* ordered Hf0.5Zr0.5C [P4/mmm], point defect Zr_Hf^{0}, 32-atom cell, from the pure elements: PBE ΔE_f 0.2 eV
* ordered In0.25Ga0.75P0.5As0.5 [Cm]: HSE06@PBE theoretical bandgap 1.5 eV
* (010)-oriented monoclinic caustic soda surface [P21/m], 6.7 Å film: PBEsol slab thickness d between the centres of the outermost atoms 5.887 Å, shortest nearest-neighbor distance 0.982 Å
* Zn3PbSi2Cl18, sheet: PBEsol electron affinity 6.1 eV
* zirconium oxide (ZrO2) [Pnma], point defect V_O^{0} (2-fold site), 24-atom cell, O-rich: PBEsol ΔE_f 6.6 eV
* ordered W0.25Mo0.75Te2 [Pm], point defect Se_Te (site 1 of 8), 1 in 16: rev-vdW-DF2 density of states N(E) averaged over approximately E_F ± 0.4 eV 0.345 states/eV per atom
* ordered GeS0.25Se0.25Te0.5 [Cm]: PBE (remark: doubtful: it includes the strain energy of another functional's geometry) ΔE_f -0.1 eV/atom
* MoW2N3 [Cm]: PBE theoretical bandgap 0.0 eV
* Fe3Co [Cmmm], (010) surface, 5.9 Å film: PET-OMat-S (machine-learned potential) surface formation energy 2.4 J/m²
* ordered WAsI0.75Br0.25 [Pm]: rev-vdW-DF2 ΔE_f 0.1 eV/atom
* (0001)-oriented β-germanium(IV) nitride surface, 7.7 Å film: HSE06@PBE electron affinity 4.7 eV
* (110)-oriented ordered Sc0.5Al0.5N surface [P4/mmm], 4.3 Å film: PBE VBM depth below vacuum 3.5 eV
* boron nitride (BN) [P-6m2], point defect S_N (site 1 of 2), 1 in 18: rev-vdW-DF2 (remark: doubtful: the cell's symmetry or starting geometry may have kept it from a lower structure) a-axis length 2.547 Å, c-axis lattice parameter 6.460 Å, average nearest-neighbor distance at the 3-coordinate dopant site 1.701 Å, ΔV/V (per-atom volumes) 2.606 %
* Pd6GeSi2 [P3], point defect N_i^{0}, 27-atom cell: SCAN density of states N(E) averaged over approximately E_F ± 0.4 eV 0.256 states/eV per atom
* InAlSbAs [P3m1], Te substituting for As, 11.1% Te: r2SCAN a-axis length 4.345 Å, c-axis lattice parameter 7.183 Å, average nearest-neighbor distance at the 4-coordinate dopant site 2.864 Å, ΔV/V (per-atom volumes) 2.101 %
* CaInAl2As [P3m1]: PBE density of states N(E) averaged over approximately E_F ± 0.4 eV 0.367 states/eV per atom